First-principles data

Calculations on CsKWF6 in I-4m2, tetragonal with LDA (remark: doubtful) yield a DOS within ~0.4 eV of EF of 0.844 states/eV per atom.